Calculated properties

Crystal; Method; Minimum Ir-Ir distance [Å]
the Σ65 (740)[001] symmetric tilt grain boundary in fcc Ir; r²SCAN; 2.43